Computed values

a-In–Ga–Zn–O with cation ratio In:Ga:Zn = 3:1:2, O atom (bonded to 1 Ga and 3 Zn; 2.97 Å from the defect) at an O vacancy (charge 0; the missing O was bonded to 1 In, 1 Ga and 2 Zn; nearest metals In at 1.4 Å, Zn at 1.8 Å, Zn at 2.6 Å, Ga at 3.0 Å and Ga at 3.6 Å)
functional: DFT (r2SCAN)
remark: not checked against measurements; a learned potential made the glass; with the core hole its sign may differ
O 1s binding energy shift in the initial-state approximation, relative to the O mean in the pristine film: -0.10 eV
O 1s binding energy shift without final-state effects, relative to the same atom in the absence of the defect: 0.12 eV

InGaZnO4 in a low-density amorphous state at 4.75 g/cm³, O atom (bonded to 2 In and 1 Ga; 3.24 Å from the defect) at interstitial H (charge -1; as a hydroxyl; nearest metals Zn at 2.3 Å, Ga at 2.3 Å, In at 2.6 Å, In at 2.8 Å and In at 2.8 Å)
functional: DFT (r2SCAN)
remark: not checked against measurements; a learned potential made the glass; it may ionize in a larger cell; metals trap two of the electrons, and in HSE06 such forms are almost never as stable as charge +1; includes a lasting rearrangement of the glass; without the cell's charged background, about 0.2 eV higher per unit of positive charge; with the core hole its sign may differ
O 1s binding energy shift in the initial-state approximation, relative to the O mean in the pristine film: -0.61 eV
O 1s binding energy shift without final-state effects, relative to the same atom in the absence of the defect: -0.78 eV

amorphous In-Ga-Zn oxide (In:Ga:Zn = 1:1:4), O atom (bonded to 1 In and 3 Zn; 3.47 Å from the defect) at an O vacancy holding one H (charge -1; as H on metal; the missing O was bonded to 1 In and 3 Zn; nearest metals Ga at 1.5 Å, In at 1.8 Å, Zn at 2.5 Å, Zn at 2.6 Å and Zn at 3.3 Å)
functional: DFT (r2SCAN)
remark: not checked against measurements; a learned potential made the glass; metals trap two of the electrons, and in HSE06 such forms are almost never as stable as charge +1; without the cell's charged background, about 0.2 eV higher per unit of positive charge; with the core hole its sign may differ
O 1s binding energy shift in the initial-state approximation, relative to the O mean in the pristine film: -0.11 eV
O 1s binding energy shift without final-state effects, relative to the same atom in the absence of the defect: 0.10 eV

amorphous In-Ga-Zn oxide (In:Ga:Zn = 5:1:3), O atom (bonded to 1 In, 1 Ga and 1 Zn; to 2 In, 1 Ga and 1 Zn without the defect; 2.85 Å from the defect) at an O vacancy (charge +2; the missing O was bonded to 3 In; nearest metals In at 2.1 Å, In at 2.4 Å, In at 2.5 Å, Ga at 3.1 Å and Zn at 3.5 Å)
functional: DFT (r2SCAN)
remark: not checked against measurements; a learned potential made the glass; without the cell's charged background, about 0.2 eV higher per unit of positive charge; with the core hole its sign may differ
O 1s binding energy shift in the initial-state approximation, relative to the O mean in the pristine film: 0.44 eV
O 1s binding energy shift without final-state effects, relative to the same atom in the absence of the defect: 0.42 eV